First-principles data

AlAuS2 (P4/mmm) | DFT-PBEsol | D(E) averaged from about 0.4 eV below to about 0.4 eV above EF: 0.322 states/eV per atom
ordered Hf0.375Zr0.625N (P-6m2), under uniaxial strain of -0.75% in the [0001] direction | DFT (r2SCAN) | D(E) averaged from about 0.4 eV below to about 0.4 eV above EF: 0.234 states/eV per atom | energy relative to the unstrained structure: 1.218 meV/atom | axial stress under uniaxial loading (tensile positive): -4.035 GPa
Pb2SiGe3 (P3m1) | DFT-PBEsol | D(E) averaged from about 0.4 eV below to about 0.4 eV above EF: 0.320 states/eV per atom
SnAuNi2 (Fm-3m) | DFT (LDA) | D(E) averaged from about 0.4 eV below to about 0.4 eV above EF: 0.599 states/eV per atom
Cu2TaZr (P4mm) | DFT-PBE | D(E) averaged from about 0.4 eV below to about 0.4 eV above EF: 0.880 states/eV per atom
Al9Co2Eu (P6/mmm), under uniaxial strain of +3% in the [1-100] direction | DFT-PBE | D(E) averaged from about 0.4 eV below to about 0.4 eV above EF: 0.521 states/eV per atom | spin polarization near the Fermi level: 54.73 % | maximum spin magnetic moment on a single atom: 6.599 Bohr magnetons | energy relative to the unstrained structure: 5.818 meV/atom | axial stress under uniaxial loading (tensile positive): 3.697 GPa
NbTa2HfO8 (Imm2) | DFT-PBE | D(E) averaged from about 0.4 eV below to about 0.4 eV above EF: 0.375 states/eV per atom
Pb2Si2CGe3 (Cmm2) | DFT-PBEsol | D(E) averaged from about 0.4 eV below to about 0.4 eV above EF: 0.098 states/eV per atom
In4Cu7Ni (P-3m1) | WC | D(E) averaged from about 0.4 eV below to about 0.4 eV above EF: 0.269 states/eV per atom
NbW3S7Se (P3m1), ε_biax = +2% in the (0001) plane | DFT (LDA) (remark: doubtful) | D(E) averaged from about 0.4 eV below to about 0.4 eV above EF: 0.195 states/eV per atom
SbB5N6 (P-6m2) | PBE+D3(BJ) | D(E) averaged from about 0.4 eV below to about 0.4 eV above EF: 0.156 states/eV per atom
MnBaSO2 (P4/mmm), using the SrMnSO2 cell parameters | DFT-PBE (remark: doubtful: the average over energy may be far from the value at the Fermi level itself, and can even change the other way) | D(E) averaged from about 0.4 eV below to about 0.4 eV above EF: 0.342 states/eV per atom
ordered Ge0.75Si1.25C (Pm), pressure: 10 GPa | DFT (LDA) | D(E) averaged from about 0.4 eV below to about 0.4 eV above EF: 0.168 states/eV per atom
AlMn2Nb (Fm-3m), AFM stacking of FM (110) layers | DFT-PBE | D(E) averaged from about 0.4 eV below to about 0.4 eV above EF: 0.929 states/eV per atom | maximum spin magnetic moment on a single atom: 1.191 Bohr magnetons | total energy relative to the ferromagnetically initialized calculation: 60.52 meV per Mn atom
Sn2Si3GeP8 (Pm) | DFT (r2SCAN) | D(E) averaged from about 0.4 eV below to about 0.4 eV above EF: 0.125 states/eV per atom
Al2Ni9Ge (P-3m1) | WC (remark: doubtful) | D(E) averaged from about 0.4 eV below to about 0.4 eV above EF: 0.819 states/eV per atom
Sn2WMoS8 (Pmm2), -4.5% biaxial strain in the (100) plane | DFT (LDA) | D(E) averaged from about 0.4 eV below to about 0.4 eV above EF: 0.357 states/eV per atom
W3NbS2Se6 (P3m1), ε_biax = +3.6% in the (0001) plane | r²SCAN+rVV10 | D(E) averaged from about 0.4 eV below to about 0.4 eV above EF: 0.216 states/eV per atom
HfNb2TiO8 (Pm), -1.2% uniaxial strain along [100] | DFT (LDA) | D(E) averaged from about 0.4 eV below to about 0.4 eV above EF: 0.447 states/eV per atom
TaW3Ge2Si6 (C2/m) | DFT (r2SCAN) | D(E) averaged from about 0.4 eV below to about 0.4 eV above EF: 0.210 states/eV per atom
pyrite iridium oxide | DFT (r2SCAN) | D(E) averaged from about 0.4 eV below to about 0.4 eV above EF: 0.615 states/eV per atom | G_VRH: 156.9 GPa | Hill-averaged Young's modulus: 405.7 GPa | elastic constant C11: 504.7 GPa | elastic constant C12: 237.6 GPa | elastic constant C44: 174.7 GPa
Mo3VTe2S6 (Pm), +1.6% strain along the [100] axis, no transverse cell relaxation | DFT (LDA) | D(E) averaged from about 0.4 eV below to about 0.4 eV above EF: 0.398 states/eV per atom | energy relative to the unstrained structure: 3.177 meV/atom | axial stress under uniaxial loading (tensile positive): 2.947 GPa
Al5Cu5Ru2 (R3), ε_biax = +2% in the (0001) plane | DFT-PBEsol | D(E) averaged from about 0.4 eV below to about 0.4 eV above EF: 0.451 states/eV per atom
ordered W0.25Mo0.75N (P-1) | DFT-PBE | D(E) averaged from about 0.4 eV below to about 0.4 eV above EF: 0.461 states/eV per atom
Sn4TaS10 (P-3m1), under uniaxial strain of -0.8% in the [1-100] direction | DFT (r2SCAN) | D(E) averaged from about 0.4 eV below to about 0.4 eV above EF: 0.158 states/eV per atom
ordered As2Se0.5S0.5 (Pc), pressure: 2 GPa | DFT (LDA) | D(E) averaged from about 0.4 eV below to about 0.4 eV above EF: 0.354 states/eV per atom
Co7Ti4Ge6 (Im-3m) | DFT-PBEsol (remark: doubtful) | D(E) averaged from about 0.4 eV below to about 0.4 eV above EF: 0.619 states/eV per atom
vanadium pentoxide (V2O5) (Pmm2), using the Ta2O5 cell parameters | DFT-PBEsol | D(E) averaged from about 0.4 eV below to about 0.4 eV above EF: 0.228 states/eV per atom
SnRuSr2O6 (P4/mbm) | TPSS | D(E) averaged from about 0.4 eV below to about 0.4 eV above EF: 0.218 states/eV per atom | spin polarization near the Fermi level: -52.62 % | maximum spin magnetic moment on a single atom: 1.399 Bohr magnetons
Hf8C5 (R-3m), ε_biax = -2% in the (0001) plane | DFT (r2SCAN) | D(E) averaged from about 0.4 eV below to about 0.4 eV above EF: 0.381 states/eV per atom | energy relative to the unstrained structure: 17.02 meV/atom | average in-plane normal stress (+ tensile, − compressive): -9.185 GPa
NbIr2TiO8 (Cmmm) | rSCAN | D(E) averaged from about 0.4 eV below to about 0.4 eV above EF: 0.278 states/eV per atom
FeAl3La4O12 (Im-3m) | DFT (r2SCAN) (remark: doubtful) | D(E) averaged from about 0.4 eV below to about 0.4 eV above EF: 0.192 states/eV per atom | spin polarization near the Fermi level: -100 %